Compound	Symmetry	Theory	Remark	Energy of mixing from ZrTiO4 and ZrHfO4 in the Pc structure [meV/atom]
ordered Zr₀.₅Hf₀.₂₅Ti₀.₂₅O₂	P1	r²SCAN+rVV10	doubtful: it includes the strain energy of another functional's geometry	15.48